Simulation summary

When an O_N-V_B pair in h-boron nitride (P63/mmc) (at the measured lattice, charge 0, spin 1, about C2v symmetry, nucleus: B with 3 N at 1.40 to 1.46 Å, 1.4 Å from the atom with the most spin, mean of 2 alike) is calculated with r²SCAN on HSE06 geometries (remark: in a test radical the isotropic part was over 25% off the all-electron value), the isotropic component of the boron-11 hyperfine interaction is -9.75 MHz and the dipolar hyperfine coupling T of ¹¹B (A∥ = a_iso + 2T) is 3.49 MHz.
When a B_C-Cl_C pair in 4H-silicon carbide (P63mc) (4H polytype, charge -1, spin 1/2, on the hexagonal site of C and the quasi-cubic site of C, about C1 symmetry, nucleus: B with 4 Si at 1.86 to 1.93 Å, part of the defect, 5.34 Å from the atom with the most spin) is calculated with DFT-HSE06 (remark: in a test radical the isotropic part was over 25% off the all-electron value), the isotropic component of the boron-11 hyperfine interaction is 0.03 MHz and the dipolar hyperfine coupling T of ¹¹B (A∥ = a_iso + 2T) is 0.21 MHz.